DFT results

crystal & space group & case & method & remark & result \\
\hline
epsilon-indium monoselenide & P-6m2, No. 187 & atomically thin sheet, 2L & r2SCAN+D3(BJ) & - & ionisation energy 5.90 eV \\
MoNi$_9$Ga$_2$ & P4/mmm, No. 123 & neutral missing Ni atom (site 1 of 4), 48-atom supercell & DFT-PBEsol & - & density of states N(E) averaged over approximately E$_F$ ± 0.4 eV 0.744 states/eV per atom \\
Ca$_3$Zr$_3$Te$_3$S$_2$O$_{16}$ & P1, No. 1 & middle dopant pair & MACE-MPA-0 (machine-learned potential) & - & defect pairing energy (negative when pairing is favourable) 0.196 eV \\
Sc3Zr & P4/mmm & (110) surface, 9.0 Å film & r2SCAN+SOC & - & vacuum work function 2.93 eV \\
CsPtF$_6$ & R-3m, No. 166 & (11-20) face, d$_{slab}$ = 4.0 Å & DFT-HSE06 & doubtful: it includes the strain energy of another functional's geometry & E$_{surf}$ 0.04 J/m2 \\
Ag2CuAlSe4 & I-4 & - & DFT-r2SCAN & - & density of states N(E) averaged over approximately E$_F$ ± 0.4 eV 0.621 states/eV per atom \\
In$_5$Ga$_2$P$_3$As$_4$ & Cm, No. 8 & neutral missing As atom (site 2 of 4), relative to the pure elements, supercell of 42 atoms & r2SCAN+D3(BJ)-ATM & doubtful: it includes the strain energy of another functional's geometry & formation energy E$_f$ 2.66 eV \\
AgBiOSe & P4/nmm, No. 129 & neutral missing Se atom, relative to the pure elements, supercell of 32 atoms & DFT-HSE06 & doubtful: it includes the strain energy of another functional's geometry & formation energy E$_f$ 1.78 eV \\